Calculated properties

r²SCAN run on Zr10NiSnSb4 [I422, No. 97], (210) surface plane, without spin polarization finished: electron work function = 3.8 eV
r²SCAN run on Ti6CSe2 [C2/m], (310) surface finished: electron work function = 3.8 eV
r²SCAN run on Li2SrAl2Sn2 [R-3m, No. 166], (10-14) surface plane finished: electron work function = 3.2 eV
r²SCAN+rVV10 run on InSnTe2 [R-3m, No. 166], (0001) surface plane finished: electron work function = 4.0 eV
r²SCAN run on C40 TaSi2 [P6422], (10-10) surface finished: electron work function = 4.0 eV; vs experimental value: TaSi2 (P6222): work function = 4.71 eV (298 K)
r²SCAN run on Sc5SiSe5 [C2/m], (001) surface finished: electron work function = 4.4 eV
r²SCAN run on PbBi2O6 [P42/mnm, No. 136], (110) surface plane finished: electron work function = 5.9 eV
r²SCAN run on Zr9Mo4Co [P63/mmc], (0001) surface, no spin finished: electron work function = 3.1 eV
GGA-PBEsol run on Zr3HgO [Pm-3m], (111) surface finished: electron work function = 4.2 eV
r²SCAN run on Ru2Al3 [I4/mmm], (001) surface finished: electron work function = 3.3 eV
r²SCAN run on Co2CuGe2 [Pnma, No. 62], (102) surface plane finished: electron work function = 4.7 eV
GGA-PBEsol run on Sr2NbO4 [I4/mmm, No. 139], (101) surface plane finished: electron work function = 2.5 eV
r²SCAN run on TaNi4Al3 [Im-3m, No. 229], (211) surface plane, without spin polarization finished: electron work function = 4.6 eV
r²SCAN run on Ti5BSb3 [P63/mcm, No. 193], (21-30) surface plane finished: electron work function = 4.3 eV
r²SCAN run on gallium monoarsenide (GaAs) [I4/mmm, No. 139], (001) surface plane finished: electron work function = 4.6 eV; vs experimental value: GaAs (F-43m): work function = 4.7 eV (p-type)
r²SCAN+rVV10 run on Ta3Si2 [P4/mbm, No. 127], (201) surface plane finished: electron work function = 4.6 eV
r²SCAN run on GdFe2Ge2 [I4/mmm, No. 139], (105) surface plane finished: electron work function = 3.7 eV
r²SCAN run on ThRu2Si2 [I4/mmm, No. 139], (105) surface plane finished: electron work function = 3.6 eV
r²SCAN run on DyZn [Pm-3m], (111) surface finished: electron work function = 3.2 eV
r²SCAN run on ErNiSn4 [Cmmm, No. 65], (150) surface plane, without spin polarization finished: electron work function = 4.3 eV
r²SCAN run on Hf3P [P42/n, No. 86], (100) surface plane finished: electron work function = 3.4 eV
r²SCAN run on Ba3Al3Si2 [Cmcm, No. 63], (130) surface plane finished: electron work function = 2.8 eV
r²SCAN run on CaZr2Ir2 [I4/mmm], (110) surface finished: electron work function = 3.6 eV
r²SCAN run on Ca5Ag2Bi [I4/mcm, No. 140], (001) surface plane finished: electron work function = 3.5 eV
r²SCAN run on Y2Zr2N3 [C2/m, No. 12], (201) surface plane finished: electron work function = 3.2 eV
r²SCAN run on ScCu3Al2 [P-3m1, No. 164], (10-11) surface plane finished: electron work function = 4.1 eV
r²SCAN run on Sr10MnRu4O20 [I4/m, No. 87], (001) surface plane finished: electron work function = 2.3 eV
r²SCAN run on MgPdAu4 [C2/m, No. 12], (010) surface plane finished: electron work function = 4.9 eV
r²SCAN run on Ti3P-type Ta3Si, (210) surface plane finished: electron work function = 3.8 eV
r²SCAN run on TaCoB2 [Pnma, No. 62], (210) surface plane, without spin polarization finished: electron work function = 4.8 eV
r²SCAN+rVV10 run on Sr4CdTl3 [I4/mmm], (101) surface finished: electron work function = 2.8 eV
r²SCAN run on Sr3MgZn3 [Cmcm, No. 63], (010) surface plane finished: electron work function = 2.2 eV